Computed values

* reaction Si₂H₆* + I* → SiH₃SiH₂* + HI* on Si-terminated Mo₃Si(110) precovered with 5.9 I per nm², surface cell area 1.35 nm²: harmonic transition-state theory on optB88-vdW//rev-vdW-DF2 (remark: the same calculation in rev-vdW-DF2 missed its lab check on clean surfaces' barriers; the barrier may be too high, as the path starts above the reactants' lowest state; the layer rearranges into a higher form than its reference, and a lower one may exist) log10(k_rev/s⁻¹) at 300 °C, per site at unit coverages 1.5
* reaction [CH3][N]1[SiH]2[N]([CH3])[C]12[CH3]* → cyclo[C(CH3)(NCH3)N(CH3)SiH]* on Ni/Si-terminated NiSi(010) (axes b < a < c): harmonic transition-state theory on rev-vdW-DF2 (remark: this method missed its lab check on barriers; it probably has a faster way to split; further bonds break past the saddle) 300 °C reverse rate constant, log10(k/s⁻¹) 13.1, log10 γ at 300 °C, γ = reaction probability per gas-surface collision 0.0
* the reaction RuO3(OH)* → RuO4* + H* on Ru(10-11): harmonic transition-state theory on rev-vdW-DF2 (remark: this method missed its lab check on barriers; the barrier may be far too high, as the path may not begin at the reactant's lowest pose) log10(k_rev/s⁻¹) at 300 °C, per site at unit coverages 0.8
* reaction Ir(EtCp)(chd)* → Ir(cyclo[C(CHCH3)CHCHCHCH])(chd)* + H* on Ir(111), chd: 1,3-cyclohexadiene: harmonic transition-state theory on RPBE//rev-vdW-DF2 (remark: an adsorbate's ring lies on the surface, and has nearly left its metal) log10(k_rev/s⁻¹) at 300 °C, per site at unit coverages -4.1
* reaction Pt(MeCp)(CH3)3* + O* → Pt(cyclo[C(CH2)CHCHCHCH])(CH3)3* + OH* on Pt(111): harmonic transition-state theory on r2SCAN+rVV10//rev-vdW-DF2 (remark: the same calculation in rev-vdW-DF2 missed its lab check on barriers; an adsorbate's ring lies on the surface, and has nearly left its metal) log10(k_rev/s⁻¹) at 300 °C, per site at unit coverages -4.3
* RuF₄* → RuF₃* + F* on Al/Ru-terminated RuAl(110): harmonic transition-state theory on r2SCAN+rVV10//rev-vdW-DF2 (remark: the same calculation in rev-vdW-DF2 missed its lab check on barriers; the slab's lower magnetic state isn't used) log10(k_rev/s⁻¹) at 300 °C, per site at unit coverages 3.3
* the reaction CH3C(O)CC(CH3)O* → CH3CCC(CH3)O* + O* on Co/Si-terminated CoSi2(110): harmonic transition-state theory on rev-vdW-DF2 (remark: this method missed its lab check on barriers) log10(k_rev/s⁻¹) at 300 °C, per site at unit coverages -1.1
* the reaction Rh(cod)(Cp)* → Rh(cyclo[CH2CH2CHCHCH2CHCHCH])(Cp)* + H* on Rh(100), cod: 1,5-cyclooctadiene: harmonic transition-state theory on RPBE//rev-vdW-DF2 (remark: an adsorbate's ring lies on the surface, and has nearly left its metal) log10(k_rev/s⁻¹) at 300 °C, per site at unit coverages 0.9